Computed values

Formula  Space group  System  Theory  Remark  Electrical resistivity as a 5 nm thin film at 295 K [μΩ·cm]  Electrical resistivity as a 10 nm thin film at 295 K [μΩ·cm]  Electrical resistivity as a 20 nm thin film at 295 K [μΩ·cm]
Co2MoB4  Immm  (100) top surface, current along [010], single crystal with fully diffuse surfaces  r²SCAN + a Boltzmann size-effect model  not checked against measurements; its bulk resistivity comes from a calculation that missed its lab check  17.5  13.3  11.1